Computed values

## CuGe2Zn3O6 (P4mm), at 6 GPa
rev-vdW-DF2 results
cell volume per atom: 12.8 Å³/atom